[Boltzmann equation in r²SCAN] O₄Sc₂Zn spinel, temperature: 300: average κ_L (r2SCAN, 300 K) = 15.2 W/m-K, minimum over directions of the lattice thermal conductivity κ_l at room temperature from r2SCAN Boltzmann transport = 15.17 W/m-K, κ_L,max/κ_L,min at room temperature (r2SCAN, BTE) = 1.00, ⟨Γ/ω⟩ (phonon BTE, r2SCAN, 300 K) = 1.76 %, off-diagonal fraction κ_OD/κ_L at room temperature (BTE, r2SCAN) = 3.58 %